WS₂ with 10^20.35 tantalum dopant atoms per cubic centimetre, synthesized at 1100 °C with the anion share set to 0 | r2SCAN (remark: an upper limit) | log₁₀ of the charge carried by compensating defects in e per cm³: 12